Calculations on the exit-channel complex of the gas-phase InCl3 + GeH3 → InCl2 + GeH3Cl abstraction (S = 1/2) with ωB97X-D3(BJ) yield a d(In–Cl) for the bond broken by the reaction of 2.75 Å, an In-Cl Mayer bond order (bond broken by the reaction) of 0.29, a Ge–Cl separation for the bond created by the reaction of 2.21 Å and a Mayer bond order for the germanium–chlorine bond established in the course of the reaction of 0.82.

Calculations on InH2Cl + AlH3 → InH3 + AlH2Cl (gas-phase ligand exchange) with ωB97X-D3(BJ) yield a r(In–Cl) of the reacting bond in the first reactant of 2.33 Å, a Mayer bond index for the In-Cl bond that reacts in the first reactant of 0.96, a first reactant's Hirshfeld charge on indium of 0.55 e, an Al–H interatomic distance for the bond undergoing reaction in the second reactant of 1.59 Å, a Mayer bond order of the second reactant's reacting aluminum–hydrogen bond of 0.95 and a charge on the aluminum centre in the second reactant by Hirshfeld partitioning of 0.49 e.